{"formula": "NH2-terminated α-cristobalite SiO2(101) (4.9 NH2/nm²)", "case": "band of the antisymmetric N-H stretch of weakly hydrogen-bonded NH2 bonded to Hf and Si (one mode per cell) at the reacting site after the step N-H* + HfCl4 → N-HfCl3* + HCl, in-plane cell area of 1.6 nm²", "xc": "r²SCAN+rVV10", "remark": "one of several forms of this termination; the product may have lower forms", "mean length of the stretching bonds [Å]": 1.020, "Cartesian force constant between the bond's two atoms (along the bond) [eV/Å²]": 39.3}